Formula	Space group	Functional	Single-crystal elastic constant C33 [GPa]	Single-crystal elastic constant C44 [GPa]	Isotropic Poisson ratio (VRH)	Longitudinal sound velocity vl (polycrystalline) [km/s]	Isotropic aggregate VS [km/s]	Elastic-constant Debye temperature TD [K]
La4Pd5In	P4/mmm	DFT (r2SCAN)	127.8	11.69	0.403	3.416	1.379	162.9
MgCoGe	P4/nmm	DFT (r2SCAN)	173.7	44.63	0.264	5.651	3.202	428.4